First-principles data

PtCu2Al (C2/m) was studied in HSE06 hybrid DFT, where its theoretical band gap equals 0.00 eV.
A K atom occupying a Ba lattice site (K_{Ba}) in Ba3Mg4Zn4 (I-42m) (1 out of 9) was studied in r2SCAN meta-GGA, where its lattice parameter a equals 8.650 Å, its lattice parameter c equals 8.618 Å, its mean distance between the dopant and its 8 nearest neighbours equals 3.574 Å and its change in cell volume per atom equals 0.299 %.
Within DFT-LDA, Hf2RuRh(110) surface (Fm-3m) (9.1 Å slab) is found to have an average DOS within approximately ±0.2 eV of the Fermi level of 0.572 states/eV per atom.
Within LC-ωPBE, Mg2Pb4S5Se (Pmm2) is found to have a theoretical max. energy gap near EF of 5.171 eV and a theoretical ε(lowest unoccupied) − ε(highest occupied) of 5.171 eV.
A neutral Ca antisite on the Na site (Ca_{Na}) in Na3Ca3InP4 (P63mc) (pure-element reservoirs, 44-atom supercell) was studied in HSE06 hybrid DFT (remark: doubtful: it includes the strain energy of another functional's geometry), where its energy of formation equals -0.10 eV.
A Sc atom occupying a Ti lattice site (Sc_{Ti}) (site 2 of 2) in Ti8GaC4 (C2/m) (1 out of 16) was studied in HSE06 hybrid DFT, where its average DOS within approximately ±0.4 eV of the Fermi level equals 0.401 states/eV per atom.
A substitutional Co atom (Co_{Au}) in body-centered cubic Au (doped with 3.12% cobalt) was studied in r2SCAN meta-GGA, where its lattice parameter a equals 3.270 Å, its mean distance between the dopant and its 8 nearest neighbours equals 2.752 Å and its change in cell volume per atom equals -0.837 %.
An ultrathin sheet of ZrReS4 (C2/m) (2-layer) was studied in rVV10, where its average DOS within approximately ±0.2 eV of the Fermi level equals 0.393 states/eV per atom.
Mg3Hf2 (R-3m) was studied in PET-MAD-S 1.6 (machine-learned potential), where its average volume per atom equals 22.6 A^3/atom.
Within vdW-DF-C09, WO3 (Pm-3m) is found to have a VRH shear modulus G of 130.2 GPa, a Young's modulus E in the Hill approximation of 332.9 GPa, a C11 of 664.4 GPa, a C12 of 43.44 GPa, a C44 of 66.12 GPa and a Hill-averaged Poisson ratio of 0.279.
BaLa2Zn3(110) surface (P4/mmm) (8.0 Å slab) was studied in HSE06 hybrid DFT (remark: doubtful: it includes the strain energy of another functional's geometry), where its surface energy equals 0.66 J/m2.
A Zn atom occupying an Au lattice site (Zn_{Au}) in Pd2AuIn (P4/mmm) (1 out of 8) was studied in r2SCAN meta-GGA, where its ΔE_sub equals -0.26 eV.
RuCoNi (C2/m) was studied in MACE-MPA-0 (machine-learned potential), where its bulk elastic modulus equals 230 GPa.
Within DFT-LDA, Rb2NaMgF6 (I4/mmm) is found to have an average DOS within approximately ±0.4 eV of the Fermi level of 1.376 states/eV per atom.
Within PET-OMAD-S (machine-learned potential), Sc5AuCu4 (P4/mmm) is found to have an average volume per atom of 17.0 A^3/atom.
Within rMS-RPBEl, a neutral vacant Cd site (Va_{Cd}) (site 1 of 2) in CdZnS2 (Pmm2) (pure-element reservoirs, 24-atom supercell) (remark: doubtful: it includes the strain energy of another functional's geometry) is found to have an energy of formation of 3.64 eV.